Computed values

compound; space group; case; method; remark; result
4H-SiC; P6₃mc; (Mg_Si–Fᵢ) defect complex, 4H polytype, charge +1, C1 but nearly Cs symmetry, local vibrational mode: the 5th highest of 5, mostly of atoms other than the defect's F and Mg, in a phonon gap; r2SCAN; the ground state's spin is unsure; "kinetic energy fraction of the mode localized on a C neighbor at 2.11 Å from the defect Mg 0.42; kinetic energy fraction of the mode localized on a C neighbor at 2.13 Å from the defect Mg 0.25; kinetic energy fraction of the mode localized on a Si neighbor at 2.57 Å from the defect Mg 0.05; proportion of the vibrational mode's kinetic energy localised on the magnesium of the defect 0.05; kinetic energy fraction of the mode localized on a Si neighbor at 2.58 Å from the defect Mg 0.04; kinetic energy fraction of the mode localized on a C neighbor at 2.23 Å from the defect Mg 0.03"
amorphous In-Ga-Zn oxide (In:Ga:Zn = 3:2:1); -; "In atom (bonded to 6 O; 3.17 Å from the defect) at an O vacancy (charge 0; the missing O was bonded to 2 In, 1 Ga and 1 Zn; nearest metals Zn at 1.5 Å, Ga at 1.7 Å, In at 2.2 Å, In at 2.7 Å and In at 3.2 Å)"; HSE06 on r²SCAN geometries; "such values missed their lab check, which had only other elements; a learned potential made the glass; the sign means little, as η is near 1"; ¹¹⁵In NMR quadrupolar coupling parameter C_Q 292 MHz
h-BN; -; (C_B–V_B) defect complex, at the measured lattice, charge -1, spin 1/2, about Cs symmetry, nucleus: B with 3 N at 1.40 to 1.49 Å, 3.75 Å from the atom with the most spin; PBEsol on HSE06 geometries; -; "¹¹B isotropic HFCC 11.6 MHz; A_dip(¹¹B) (A∥ = A_iso + 2A_dip) 4.78 MHz; ¹¹B quadrupolar coupling constant CQ 3.18 MHz; spin density integrated over the atom's Voronoi cell 0.015 electrons"
Si(111):Br (1 Br per top Si); -; etch step (*Si)3SiBr + HF(g) → (*Si)2SiBrF + *SiH (HF breaking the Si-Si back bond), 1.15 nm² cell; r²SCAN+rVV10; -; zero-point vibrational energy (ZPVE) correction to the pre-reaction adsorption energy 0.03 eV